First-principles data

r2SCAN predicts that Al4YLa3O12 (Im-3m) has an enthalpy of formation of -3.6 eV/atom.
PBEsol gives AlInAsSb (Pmm2) an atomic volume of 28 Å3/atom.
HSE06@PBE gives Cd3SeTe2(11-20) (P3m1) (slab thickness = 6.9 Å) a calculated smallest valence-to-conduction band gap at the same k-point of 2.075 eV.
PBEsol predicts that cubic BaTiO3 (Pm-3m) has a compression modulus of 180 GPa. Experiment gives BaTiO3 (Pm-3m) a bulk modulus of 200 GPa (cubic perovskite).